Formula  Space group  System  Functional  Result
ScPdNiGa  F-43m, No. 216  tantalum on the scandium site, site fraction 1/8  DFT (r2SCAN)  unit-cell edge length a 6.176 Å; ⟨dNN⟩ (dopant site, 8-fold coordination) 2.596 Å; relative change in volume per atom -0.168 %
GaAl2As2Sb  Imm2, No. 44  -  DFT (r2SCAN)  unit-cell edge length a 4.128 Å; b 12.38 Å; length of lattice vector c 5.827 Å
ordered Ga0.8Al0.2As0.2Sb0.8  R3m, No. 160  indium on the aluminum site, site fraction 1/4  DFT (r2SCAN)  unit-cell edge length a 4.296 Å; length of lattice vector c 52.62 Å; ⟨dNN⟩ (dopant site, 4-fold coordination) 2.766 Å; relative change in volume per atom 0.946 %
MoCo3Si4  R3, No. 146  -  DFT (r2SCAN)  unit-cell edge length a 6.376 Å; length of lattice vector c 8.015 Å
In7Te10  R32, No. 155  germanium on the indium site (site 3 of 3), site fraction 1/14  DFT-PBEsol  unit-cell edge length a 14.77 Å; length of lattice vector c 18.85 Å; ⟨dNN⟩ (dopant site, 4-fold coordination) 2.750 Å; relative change in volume per atom -1.229 %
MgSc4AgZn2  R-3m, No. 166  -  DFT (r2SCAN)  unit-cell edge length a 4.823 Å; length of lattice vector c 23.67 Å
L12 AuCu3  Pm-3m  Zn substituting for Au, 1 in 8  DFT (r2SCAN)  unit-cell edge length a 3.725 Å; ⟨dNN⟩ (dopant site, 12-fold coordination) 2.590 Å; relative change in volume per atom -0.936 %
LaYCu2O4  P-3m1  S substituting for O (site 2 of 2), 1 in 16  DFT (r2SCAN)  unit-cell edge length a 3.721 Å; length of lattice vector c 11.48 Å; average nearest-neighbor distance at the doped site 2.003 Å; relative change in volume per atom 2.856 %